Simulation summary

Compound & Space group & System & Functional & Remark & Result \\
\hline
LuTe$_3$ & P2$_1$, #4 & - & r²SCAN+rVV10 & - & formation energy from the elements -0.86 eV/atom \\
Cl$_{12}$H$_{12}$N$_3$RbSn$_4$ & P1, #1 & - & r2SCAN & - & formation energy from the elements -0.95 eV/atom \\
BeIrNi & I4mm, #107 & - & a learned potential, on a structure that the potential relaxed and DFT didn't & - & MLIP-relaxed volume (no DFT relaxation) 10.75 Å^3/atom; MLFF formation energy E$_{form}$ of the MLFF-optimised structure without DFT re-optimisation -0.268 eV/atom; MLIP energy above competing phases (MLIP-relaxed structure, no DFT relaxation) 135 meV/atom \\
KMnS$_2$ & P$\bar{1}$, #2 & - & r2SCAN & - & formation energy from the elements -1.15 eV/atom \\
CoMn & P4/mmm, #123 & - & r2SCAN & - & elastic shear modulus 87 GPa; Young's modulus 215 GPa \\
AsBa$_4$LaS$_{16}$Sr$_{12}$ & P$\bar{1}$, #2 & - & HSE06 & - & computed direct band gap 2.17 eV \\
Mg2SnSiP4 & I-4 & Al on Si's site & r²SCAN+rVV10, against HSE06's band edges & - & E$_C$ − E$_D$ 2.02 eV; E$_A$ − E$_V$ for Al 0.31 eV; depth of the defect's deepest level from the nearer band edge 0.31 eV \\
Mg2Cu & Fddd & - & r2SCAN & - & volumetric mass density 3.52 g/cm³; formation energy with respect to competing phases -34 meV/atom; atomization energy per atom 2.54 eV/atom; electronic DOS g(E$_F$) 0.28 per eV per atom \\
NbSn$_6$Y$_6$Zr$_3$ & P312, #149 & - & r2SCAN & the magnetic order is undecided & largest atom-resolved magnetic moment 0.33 μB; saturation magnetisation μ_0M_s 0.00 T; Fermi-level spin polarization magnitude 0.00 % \\
Al$_6$Ca$_4$O$_{13}$ & I$\bar{4}$3m, #217 & - & HSEsol & - & computed band-gap energy 5.55 eV \\
Ba$_2$SnSr$_2$Te$_5$ & C2, #5 & - & HSE06 & - & computed band-gap energy 2.31 eV \\
V5ReSi2 & P-4b2 & - & r2SCAN & - & volumetric mass density 7.74 g/cm³; formation energy with respect to competing phases 155 meV/atom; atomization energy per atom 5.47 eV/atom; electronic DOS g(E$_F$) 0.55 per eV per atom \\
Cu$_3$Mg$_4$Si$_2$ & P312, #149 & (0001) surface plane, slab: large & r2SCAN & - & adsorption energy E$_{ads}$ of Cl at the r2SCAN level -1.96 eV; ΔE$_{ads}$(OH) at the r²SCAN level -2.02 eV; r2SCAN adsorption energy of Cl relative to that of OH 0.06 eV \\
Nb3MoCrSiB2 & Fmm2 & - & r2SCAN & - & mean atomic volume 13.0 Å^3/atom \\
Hg3ZnTe4 & I-42m & - & r²SCAN+rVV10 & - & B$_0$ 45 GPa \\
HgS$_4$Zn$_3$ & I$\bar{4}$2m, #121 & - & r2SCAN & - & E$_b$ (hydrogenic donor) 21.6 meV; donor Bohr radius 30.9 Å; static relative permittivity ε$_r$ screening a point charge 10.7 \\